Computed values

Task: estimate the r²SCAN result for the interstitial Frank partial in germanium (Ge) [Fd-3m] (Burgers vector 1/3⟨111⟩, line along ⟨110⟩, fault plane (111), core structure: 5/7 ring, with every atom fourfold, dipole array with cores 20 Å apart) (remark: the same calculation in HSE06 missed its lab check; the cell has little or no gap, so it may not be converged; bands overlap or are partly filled).
Answer: highest occupied level relative to the bulk VBM (bulk band gap 0.34 eV) 0.04 eV and LUMO energy above the bulk valence-band edge, with a bulk bandgap of 0.34 eV 0.03 eV